{"compound": "TiV3O8 (titanium vanadium oxide)", "space_group": "Cm, monoclinic", "system": "neutral vanadium monovacancy (11-fold site), simulation box of 36 atoms", "method": "DFT-PBE", "largest displacement magnitude among host-lattice atoms [Å]": 0.348}
{"compound": "TaRu intermetallic", "space_group": "R-3m, rhombohedral", "system": "(11-20) face, film 4.4 angstroms in thickness", "method": "DFT (LDA)", "DOS within ~0.2 eV of EF [states/eV per atom]": 1.169}